DFT results

When a neutral C atom on As's site in clean GaAs(001)-c(4×4)β, strained by +3.0% in its plane (periodic surface cell, 1.35 nm²) is calculated with HSE06-D3(BJ)//r2SCAN+rVV10 (remark: r2SCAN+rVV10 missed its lab check; may include the trapping of the dopant's carrier), the segregation energy from the eighth atomic layer to the top atomic layer (negative if favourable) is -0.27 eV, the segregation energy from the eighth atomic layer to the second atomic layer (a fourfold site next to two anions) (negative if favourable) is -0.46 eV, the segregation energy from the eighth atomic layer to the second atomic layer (a threefold site next to one anion) (negative if favourable) is -0.33 eV and the segregation energy from the eighth atomic layer to the sixth atomic layer (negative if favourable) is 0.00 eV.